BCl3 adsorbed on Si<sub>0.5</sub>Ge<sub>0.5</sub>(100)-(2×1) slab with one Cl adsorbed on each atom of the surface dimers (in-plane cell area 1.22 nm²) was studied in r2SCAN+rVV10 (remark: one random arrangement of the alloy), where its nearest-neighbour distance from the molecule's B to surface Cl equals 3.30 angstrom.